First-principles data

crystal	case	functional	remark	result
isolated neutral Ge–Kr diatomic system	lowest-energy state found, μ > 0 for Kr(δ+) polarity	scalar-relativistic r²SCAN	-	dipole moment (0.6 Å apart) 1.49 D; dipole moment (0.7 Å apart) 2.90 D; dipole moment (0.8 Å apart) 3.27 D; dipole moment (0.9 Å apart) 3.62 D; dipole moment (1 Å apart) 3.92 D; dipole moment (1.1 Å apart) 4.18 D
gaseous RuF3	-	PBE0-D3(BJ)	-	dipole moment 2.51 D; HOMO energy -8.29 eV; calculated HOMO-LUMO gap 3.76 eV; zero-point energy 15.0 kJ/mol; standard entropy at 298 K 321 J/(mol K); harmonic wavenumber of the strongest infrared band 700 cm-1
gaseous Te(NH2)2	-	PBE0-D3(BJ)	-	dipole moment 2.18 D; HOMO energy -6.04 eV; calculated HOMO-LUMO gap 5.31 eV; zero-point energy 136.0 kJ/mol; standard entropy at 298 K 296 J/(mol K); harmonic wavenumber of the strongest infrared band 478 cm-1
an isolated pair of neutral As and Pt atoms	lowest electronic state found, positive if the Pt end is positive	scalar-relativistic r²SCAN	-	dipole moment (0.8 Å apart) -2.01 D; dipole moment (0.9 Å apart) -1.04 D; dipole moment (1 Å apart) -1.93 D; dipole moment (1.1 Å apart) -1.29 D; dipole moment (1.2 Å apart) -1.27 D; dipole moment (1.3 Å apart) -0.73 D
isolated neutral Lu–W diatomic system	lowest-energy state found, μ > 0 for W(δ+) polarity	scalar-relativistic r²SCAN	-	dipole moment (1.5 Å apart) -1.04 D; dipole moment (1.6 Å apart) -1.53 D; dipole moment (1.8 Å apart) -2.35 D; dipole moment (2 Å apart) -2.29 D; dipole moment (2.2 Å apart) -2.25 D
gaseous TeBr	-	PBE0-D3(BJ)	spin-orbit coupling is treated only roughly	dipole moment 0.95 D; HOMO energy -6.35 eV; calculated HOMO-LUMO gap 2.04 eV; zero-point energy 1.7 kJ/mol; standard entropy at 298 K 264 J/(mol K); harmonic wavenumber of the strongest infrared band 276 cm-1
gaseous BMeI2	name: diiodo(methyl)borane	ωB97M-V without VV10//ωB97X-D3(BJ)	-	dipole moment 1.25 D
an isolated pair of neutral B and Na atoms	lowest electronic state found, positive if the Na end is positive	scalar-relativistic r²SCAN	-	dipole moment (0.6 Å apart) -0.99 D; dipole moment (0.7 Å apart) 5.19 D; dipole moment (0.8 Å apart) 5.50 D; dipole moment (0.9 Å apart) 5.61 D; dipole moment (1 Å apart) 5.67 D; dipole moment (1.1 Å apart) 5.71 D
gaseous Li(OAc)	-	PBE0-D3(BJ)	-	dipole moment 3.32 D; HOMO energy -7.39 eV; calculated HOMO-LUMO gap 6.69 eV; zero-point energy 136.3 kJ/mol; standard entropy at 298 K 306 J/(mol K); harmonic wavenumber of the strongest infrared band 1600 cm-1
gaseous MoO2(OB(OSiH3)2)Br	-	ωB97X-D3(BJ)	-	dipole moment 3.25 D
gaseous MoH(NHSi(NH2)3)(MeCp)(CO)(NO)	-	ωB97X-D3(BJ)	-	dipole moment 3.61 D
gaseous CH3SiH2SiH(CH3)CH3	-	ωB97X-D3(BJ)	-	dipole moment 0.77 D